Computed values

Mg3Au2Zn2 (Cmmm), (110) surface, 11.9 Å film
functional: HSE
remark: doubtful: it includes the strain energy of another functional's geometry
surface energy γ: 1.0 J/m2